compound	space group	method	remark	result
Ga4O4Si	I-4, tetragonal	DFT-r2SCAN	-	orientationally averaged effective hole mass (harmonic average) 2.332 m0
B4N3P	Pm, monoclinic	DFT-PBEsol	-	orientationally averaged effective hole mass (harmonic average) 0.291 m0; modulus of rigidity (Hill average) 260.9 GPa; VRH Young's modulus 600.4 GPa; Voigt-Reuss-Hill Poisson ratio ν_VRH 0.151; empirically estimated Vickers hardness 39.39 GPa
Cs2F5OTa	I4mm, tetragonal	DFT-PBEsol	doubtful	orientationally averaged effective hole mass (harmonic average) 3.632 m0
BaLaNO	R3m	DFT-r2SCAN	-	orientationally averaged effective hole mass (harmonic average) 1.130 m0
B2Cl3I3	P-6	DFT (LDA)	doubtful: it relaxed to a cell whose proportions differ from the given one's by over 8%	orientationally averaged effective hole mass (harmonic average) 2.777 m0; modulus of rigidity (Hill average) 3.85 GPa; VRH Young's modulus 9.94 GPa; elastic stiffness c11 15.00 GPa; elastic stiffness c12 1.33 GPa
Li5PS	P4/mmm	BEEF-vdW	-	orientationally averaged effective hole mass (harmonic average) 0.459 m0
Mg3S4Se2Zn3	P3m1, trigonal	DFT-PBEsol	-	orientationally averaged effective hole mass (harmonic average) 0.407 m0; modulus of rigidity (Hill average) 22.12 GPa; VRH Young's modulus 59.35 GPa; elastic stiffness c11 95.08 GPa; elastic stiffness c12 49.92 GPa
AsGa2InP2	Cm, monoclinic	DFT-r2SCAN	-	orientationally averaged effective hole mass (harmonic average) 0.182 m0